First-principles data

[harmonic transition-state theory on r2SCAN+rVV10//rev-vdW-DF2] SiH3N(CH3)2* → SiH2N(CH3)2* + H* on the Si-terminated tetragonal WSi2(112) surface with 9.6 CO/nm² preadsorbed, surface cell area 1.24 nm² (remark: the same calculation in rev-vdW-DF2 missed its lab check on clean surfaces' barriers; the surface itself rearranges; the layer rearranges into a lower form than its reference; an adsorbed state may be short-lived; the layer has a lower arrangement that the search missed; the barrier may be far too high, as the path may not begin at the reactant's lowest pose; the saddle has no imaginary mode on a rigid slab; counts from the reactant's rearranged layer; the search may have missed a lower arrangement of the layer; may include a further rebuilding of the surface; the layer is metastable; may be too fast, as any rise to the separated fragments isn't counted): 200 °C forward rate constant, log10(k/s⁻¹) = 4.0, 300 °C forward rate constant, log10(k/s⁻¹) = 5.5, 400 °C forward rate constant, log10(k/s⁻¹) = 6.6
[harmonic transition-state theory on RPBE//rev-vdW-DF2] decomposition TiCl* ⟶ Ti* + Cl* over Si/Ti-terminated Ti5Si3(0001): 200 °C forward rate constant, log10(k/s⁻¹) = 7.0, 300 °C forward rate constant, log10(k/s⁻¹) = 8.0, 400 °C forward rate constant, log10(k/s⁻¹) = 8.7
[harmonic transition-state theory on r2SCAN+rVV10//rev-vdW-DF2] reaction Si3H8* → SiH3SiH2* + SiH3* on Ru/Si-terminated CsCl-type RuSi(110) precovered with 3.1 PF3 per nm², surface cell area 0.97 nm² (remark: the same calculation in rev-vdW-DF2 missed its lab check on clean surfaces' barriers; an adsorbate has partly split; it may split as it lands; the saddle has no imaginary mode on a rigid slab; the barrier may be too low, as DFT didn't follow the whole path): 200 °C forward rate constant, log10(k/s⁻¹) = 0.7, 300 °C forward rate constant, log10(k/s⁻¹) = 2.7, 400 °C forward rate constant, log10(k/s⁻¹) = 4.2
[harmonic transition-state theory on r2SCAN+rVV10//rev-vdW-DF2] reaction RuCl4* + AlCl3* → AlCl4* + RuCl3* on the Al/Ru-terminated RuAl(110) surface (remark: the same calculation in rev-vdW-DF2 missed its lab check on barriers; close to its periodic image, so may depend on the cell's size; only an estimate, as no saddle converged; the slab's lower magnetic state isn't used; further bonds break past the saddle): base-10 logarithm of the per-site forward rate constant in s⁻¹ at 200 °C and unit coverages = 3.4, base-10 logarithm of the per-site forward rate constant in s⁻¹ at 300 °C and unit coverages = 5.1, base-10 logarithm of the per-site forward rate constant in s⁻¹ at 400 °C and unit coverages = 6.3, log10 kb (s⁻¹ per site, unit coverages) at 300 °C = 12.9
[harmonic transition-state theory on r2SCAN+rVV10//rev-vdW-DF2] Al(CH3)ClI* → Al(CH3)I* + Cl* on θ-CuAl2(101) (Al/Cu-terminated) (remark: the same calculation in rev-vdW-DF2 missed its lab check on barriers): 200 °C forward rate constant, log10(k/s⁻¹) = 12.1, 300 °C forward rate constant, log10(k/s⁻¹) = 12.2, 400 °C forward rate constant, log10(k/s⁻¹) = 12.3, log10 kb (s⁻¹ per site, unit coverages) at 300 °C = 11.8, log10 of the reaction probability per incident gas molecule at 300 °C = 0.0
[harmonic transition-state theory on RPBE//rev-vdW-DF2] reaction Ir(EtCp)(cod)* → Ir(cyclo[CH2CH2CHCHCH2CHCHCH])(EtCp)* + H* on Ir(100), cod: 1,5-cyclooctadiene (remark: the reactant is unbound in this method, so this means little): 200 °C forward rate constant, log10(k/s⁻¹) = 6.3, 300 °C forward rate constant, log10(k/s⁻¹) = 7.4, 400 °C forward rate constant, log10(k/s⁻¹) = 8.2
[harmonic transition-state theory on r2SCAN+rVV10//rev-vdW-DF2] surface reaction CH3N(CH3)CH2CHN(CH3)CH3(a) → CH3N(CH3)CHCH2(a) + N(CH3)2(a) on NiSi(010) terminated by both Ni and Si atoms (cell with b < a < c) (remark: the same calculation in rev-vdW-DF2 missed its lab check on barriers): 200 °C forward rate constant, log10(k/s⁻¹) = 1.0, 300 °C forward rate constant, log10(k/s⁻¹) = 3.3, 400 °C forward rate constant, log10(k/s⁻¹) = 5.0, log10 kb (s⁻¹ per site, unit coverages) at 300 °C = -6.5
[harmonic transition-state theory on RPBE//rev-vdW-DF2] reaction Nb(CH3)3Cl2* → Nb(CH3)2Cl2* + CH3* on Si-terminated NbSi2(10-12) whose surface already holds 3.3 N(CH3)2 per nm², surface cell area 1.53 nm² (remark: the layer rearranges into a higher form than its reference, and a lower one may exist; the search may have missed a lower arrangement of the layer; may be too fast, as any rise to the separated fragments isn't counted; the reactant is unbound in this method, so this means little): 200 °C forward rate constant, log10(k/s⁻¹) = 11.0, 300 °C forward rate constant, log10(k/s⁻¹) = 11.4, 400 °C forward rate constant, log10(k/s⁻¹) = 11.7
[harmonic transition-state theory on r2SCAN+rVV10//rev-vdW-DF2] surface reaction SiBrN(CH3)2_ads → SiN(CH3)2_ads + Br_ads on tetragonal MoSi2(110) terminated by both Mo and Si atoms (remark: the same calculation in rev-vdW-DF2 missed its lab check on barriers; the saddle has no imaginary mode on a rigid slab): 200 °C forward rate constant, log10(k/s⁻¹) = 8.0, 300 °C forward rate constant, log10(k/s⁻¹) = 9.1, 400 °C forward rate constant, log10(k/s⁻¹) = 9.8, log10 kb (s⁻¹ per site, unit coverages) at 300 °C = 8.4
[harmonic transition-state theory on optB88-vdW//rev-vdW-DF2] reaction ZrCp2Cl2* + AlI2* → ZrCp2Cl* + AlClI2* on Al-terminated D023-ZrAl3(110) (remark: the same calculation in rev-vdW-DF2 missed its lab check on barriers; a lower minimum lies just before the saddle): base-10 logarithm of the per-site forward rate constant in s⁻¹ at 200 °C and unit coverages = 13.0, base-10 logarithm of the per-site forward rate constant in s⁻¹ at 300 °C and unit coverages = 13.0, base-10 logarithm of the per-site forward rate constant in s⁻¹ at 400 °C and unit coverages = 12.8
[harmonic transition-state theory on optB88-vdW//rev-vdW-DF2] dissociation step Mo(NH2)(CO)5(ad) → Mo(NH2)(CO)4(ad) + CO(ad) on β-Mo2N(001) with mixed Mo/N termination (remark: the same calculation in rev-vdW-DF2 missed its lab check on barriers; only an estimate, as no saddle converged): 200 °C forward rate constant, log10(k/s⁻¹) = 11.9, 300 °C forward rate constant, log10(k/s⁻¹) = 12.1, 400 °C forward rate constant, log10(k/s⁻¹) = 12.2
[harmonic transition-state theory on optB88-vdW//rev-vdW-DF2] elementary step CH3C(CH3)NCHCH2* + * → CH3C(CH3)NCHCH* + H* on Ni2Al3(10-11) with Al termination (remark: the same calculation in rev-vdW-DF2 missed its lab check on barriers): 200 °C forward rate constant, log10(k/s⁻¹) = 1.8, 300 °C forward rate constant, log10(k/s⁻¹) = 3.8, 400 °C forward rate constant, log10(k/s⁻¹) = 5.2, log10 kb (s⁻¹ per site, unit coverages) at 300 °C = 4.2, log10 of the reaction probability per incident gas molecule at 300 °C = 0.0